| formula | symmetry | case | functional | remark | result |
|---|---|---|---|---|---|
| palmierite-type strontium orthovanadate | - | -3.6% isotropic strain within the (0001) plane | r²SCAN | - | strain normal to the (0001) plane 2.388 % |
| Ag1 In1 Se1 Te1 | Cc | - | r²SCAN | - | formation energy -0.45 eV per atom |
| As2 Sn2 Te5 | P-3m1 | -1% isotropic strain within the (0001) plane | r2SCAN+rVV10 | doubtful | lowest optical phonon at the zone centre (negative if imaginary) -25.09 cm⁻¹ |
| Ag1 Mg1 Y4 | P4/mmm | - | AM05 | - | volume 27.2 Å³ per atom |
| Ba2 O6 Pb1 Zr1 | Fm-3m | - | r²SCAN | - | mean electronic relative permittivity 4.730; long-wavelength refractive index (mean over directions) 2.175; birefringence (extraordinary less ordinary index) 0.000 |
| Ca1 O6 Pb1 S1 | P312 | - | TASK | - | theoretical smallest direct gap 2.913 eV |
| As2 La2 O2 Pd1 Zn1 | P-4m2 | +1.6% isotropic strain within the (110) plane | PBEsol | - | volume 18.4 Å³ per atom |
| Nb1 Si6 V1 W1 | Fmm2 | - | r²SCAN | - | density of states within about 0.2 eV of the Fermi level 0.300 states/eV per atom |
| hexagonal close-packed titanium | - | +1% strain applied along the [11-20] axis | PBEsol | without LO-TO splitting | highest zone-center phonon frequency 195 cm⁻¹ |
| Ag1 Cu1 Y2 | Amm2 | - | BLYP | doubtful: it includes the strain energy of another functional's geometry | formation energy -0.34 eV per atom |
| Cu2 O3 Pb1 | Cmmm | constrained to the BaCu2O3 lattice | LDA | without LO-TO splitting | highest zone-center phonon frequency 629 cm⁻¹ |
| Nb1 Sn1 Zn6 | P4/mmm | - | MACE-MPA-0 (machine-learned potential) | - | volume 16.6 Å³ per atom |
| Cu1 In1 Sn1 | F-43m | - | PBEsol | - | formation energy -0.03 eV per atom |
| Co4 Ga3 Ge1 | P4/mmm | - | HSE12s | - | net magnetic moment 0.97 μB per atom |
| Ag1 Al1 Ca1 La1 | P4mm | - | BEEF-vdW | doubtful | density of states within about 0.2 eV of the Fermi level 0.677 states/eV per atom; mean Fermi velocity 2.628 10⁵ m/s |
| MgCdCuInSe4 | Cm | - | r²SCAN | - | mean distance from Mg to its 4 nearest neighbours 2.566 Å; mean distance from Cd to its 4 nearest neighbours 2.640 Å |
| C1 Ge3 Ta8 | P422 | - | LDA | doubtful: it includes the strain energy of another functional's geometry | formation energy -0.22 eV per atom |
| Cu4TiTe4 | I-42m | - | r²SCAN | - | lattice constant a 5.956 Å; lattice constant c 12.06 Å; density 6.308 g/cm³; mean distance to the nearest neighbour 2.570 Å; shortest distance from Cu to its first shell of neighbours 2.549 Å; longest distance from Cu to its first shell of neighbours 2.851 Å |
| NbPb2CGe2 | I-4m2 | - | SevenNet-0 (machine-learned potential) | - | volume 24.5 Å³ per atom |
| ordered Ba0.5Ca0.5ZnGe | P-3m1 | - | r²SCAN | - | volume 24.4 Å³ per atom |
| Cd1 Hg2 Sn1 Te4 | I-4 | constrained to the CdHg2ZnTe4 lattice | r²SCAN | - | lowest optical phonon at the zone centre (negative if imaginary) -39.82 cm⁻¹ |
| S3 Sc1 Y1 | C2/m | - | r2SCAN+D3(BJ) | - | mean distance from Sc to its 6 nearest neighbours 2.639 Å; mean distance from Y to its 6 nearest neighbours 2.734 Å |
| K2Zn2AsSb | P-6m2 | - | r²SCAN | - | formation energy -0.53 eV per atom |
| Pt1 S4 Se2 Zr2 | P3m1 | - | vdW-DF3-opt1 | - | formation energy -1.24 eV per atom |
| Mg3CdF8 | Immm | - | PBEsol | - | static dielectric constant 6.3 |
| Ca4 O5 Pb1 | I4/m | - | PBEsol | - | mean electron effective mass 0.88 electron masses |
| Mg5Hg3S8 | P3m1 | - | HSE06 | - | theoretical band gap 1.66 eV |
| Ca2 S1 Se2 Sn1 | Imm2 | +0.75% isotropic strain within the (001) plane | PBEsol | - | volume 25.2 Å³ per atom |
| Co1 Ni1 Si2 | P4mm | constrained to the PtNiSi2 lattice | PBEsol | - | net magnetic moment 0.05 μB per atom |
| Al1 Pt1 S2 | R-3m | - | AM05 | - | formation energy -0.46 eV per atom |
| Ge3Si2 | R-3m | - | LDA | - | volume 20.8 Å³ per atom |
| HfZn2Ge | P4/mmm | - | HSE06 | - | bulk modulus 108 GPa |